Simulation summary

Calculations on Ti2Ta2Se7Te [Pm] with TM yield an electronic density of states near the Fermi level (within about 0.4 eV) of 0.453 states/eV per atom. With SCAN, we obtain for orthorhombic Mg<sub>2</sub>NiS<sub>4</sub> [Imma, no. 74] an electronic density of states near the Fermi level (within about 0.4 eV) of 0.444 states/eV per atom. Calculations on tetragonal Ba<sub>2</sub>LuWO<sub>6</sub> [P4/mmm, no. 123] (P4/mmm order with 67% unlike pairs) with GGA-PBEsol yield an electronic density of states near the Fermi level (within about 0.4 eV) of 0.292 states/eV per atom and an energy difference ΔE with respect to the Fm-3m ordered configuration of 49.12 meV/atom. With r²SCAN, we obtain for hexagonal Cr<sub>2</sub>MoVN<sub>4</sub> [P-6m2, no. 187] (P-6m2 order with 18% unlike pairs) an electronic density of states near the Fermi level (within about 0.4 eV) of 0.482 states/eV per atom.